[r²SCAN-D4//ωB97X-D3(BJ)] gas-phase dissociative ionization e⁻ + TiPh(OMe)3 → TiPh(OMe)2 + OCH3⁺ (rearranged) + 2 e⁻ (remark: not checked against measurements): thermochemical threshold energy at 0 K = 11.79 eV